Q: What does PBEsol give for N substituting for Se (site 2 of 2) in Cd2SeS (space group P-4m2) (1 in 6) (remark: doubtful)?
A: The net spin moment of the cell is 0.481 μB and the largest spin moment on one atom is 0.076 μB.

Task: estimate the PBE+D3(BJ) result for antimony replacing tin (Sb_Sn) in SnHfS₄ (space group P3m1) (11.1% Sb doping) (remark: doubtful: the moment doesn't fit the electron count, so bands are partly filled on this k-mesh).
Answer: net spin moment of the cell 0.556 μB and largest spin moment on one atom 0.067 μB

Q: What does PW91 give for Te substituting for Cl in CsRbCl2 (space group P4/mmm) (1 in 16)?
A: The net spin moment of the cell is 1 μB and the largest spin moment on one atom is 0.752 μB.

Task: estimate the PBEsol result for Nb substituting for W in Sr2NiWO6 (space group I4/m) (1 in 4).
Answer: net spin moment of the cell 7.001 μB and largest spin moment on one atom 1.455 μB

Q: What does PBEsol0 give for Cd substituting for Ga in GaAl2N3 (space group P3m1) (1 in 4) (remark: doubtful)?
A: The net spin moment of the cell is 1 μB.

Q: What does LDA give for a neutral vacancy on the aluminum sublattice (V_Al) in monoclinic AlGaO₃ (space group C2/m) (30-atom supercell)?
A: The net spin moment of the cell is 3.001 μB and the largest spin moment on one atom is 0.391 μB.

Q: What does PBEsol give for P substituting for O in CdO (space group Fm-3m) (1 in 16) (remark: doubtful: the moment doesn't fit the electron count, so bands are partly filled on this k-mesh)?
A: The net spin moment of the cell is 0.851 μB and the largest spin moment on one atom is 0.223 μB.

Q: What does PBE give for indium replacing tin (In_Sn) in Sn₂KCl₅ (space group I4/mcm) (12.5% In doping)?
A: The net spin moment of the cell is 1 μB and the largest spin moment on one atom is 0.260 μB.

Task: estimate the PBEsol result for indium replacing germanium (In_Ge) in GeSiO₄ (space group C222₁) (1 out of 4) (remark: doubtful).
Answer: net spin moment of the cell 1 μB

Task: estimate the PBEsol result for a neutral H interstitial in GeSi11 (space group P3m1) (48-atom cell) (remark: doubtful: the moment doesn't fit the electron count, so bands are partly filled on this k-mesh).
Answer: net spin moment of the cell 0.556 μB and largest spin moment on one atom 0.056 μB

Q: What does PBEsol give for B substituting for Ge in CaGeN2 (space group I-42d) (1 in 8) (remark: doubtful: the moment doesn't fit the electron count, so bands are partly filled on this k-mesh)?
A: The net spin moment of the cell is 0.894 μB and the largest spin moment on one atom is 0.087 μB.

Task: estimate the r2SCAN result for a neutral vacancy on the titanium sublattice (V_Ti) (6-fold site) in TiO₂(B) (space group C2/m) (36-atom supercell).
Answer: net spin moment of the cell 4 μB and largest spin moment on one atom 0.736 μB